rev-vdW-DF2 gives the (11-20) surface of Ga2Al2Sb3As [R3m] (10.8 Å film) (remark: doubtful: it includes the strain energy of another functional's geometry) an E_surf of 0.61 J/m^2.

r2SCAN gives the (10-11) surface plane of rhombohedral CdIr4 [R-3m] (t_film = 9.5 Å) an E_surf of 2.17 J/m^2.

MACE-MPA-0 (machine-learned potential) gives the (11-20) surface plane of trigonal GaCu2ScO4 [P-3m1] (t_film = 6.2 Å) an E_surf of 0.83 J/m^2.

PBEsol gives the (001) surface of Ta2NbSi6 [C222] (19.8 Å film) (remark: doubtful: it includes the strain energy of another functional's geometry) an E_surf of 2.67 J/m^2.

SevenNet-0 (machine-learned potential) gives the (11-20) surface plane of trigonal AlGaN2 [P3m1] (t_film = 4.8 Å) an E_surf of 1.94 J/m^2.

PBEsol+D3 gives the (001) surface plane of pyrite-type GeO2 (t_film = 7.1 Å) (remark: doubtful: it includes the strain energy of another functional's geometry) an E_surf of 1.81 J/m^2.

MACE-MPA-0 (machine-learned potential) predicts that the (100) surface of IrO2 [P42/mnm] (9.1 Å film) has an E_surf of 1.73 J/m^2.

MS2 gives the (110) surface plane of B3 AlP (t_film = 11.7 Å) (remark: doubtful: it includes the strain energy of another functional's geometry) an E_surf of 1.06 J/m^2.